Simulation summary

NbSi6C7 (R3m, #160), P_Si (site 5 of 6), doped with 4.17% phosphorus by r2SCAN => density of states within about 0.4 eV of the Fermi level 0.150 states/eV per atom